First-principles data

Q: What does DFT-r2SCAN give for a Ga atom (bonded to 4 O at 1.81 to 1.92 Å) in low-density amorphous InGaZnO4 (4.75 g/cm³) (defect-free, quenched sample 7) (remark: such values missed their lab check; a learned potential made the glass)?
A: The ⁷¹Ga QCC (C_Q) is -20.2 MHz and the asymmetry ηQ of the quadrupole coupling tensor is 0.34.